DFT results

At the DFT-r2SCAN level, tetragonal BaRu2BP (space group I4mm, tetragonal) shows a V/N of 18.8 Å³/atom. At the DFT-PBEsol level, orthorhombic La2Ir2Ni (space group Immm, orthorhombic) shows a Debye temperature derived from elastic moduli of 185.6 K.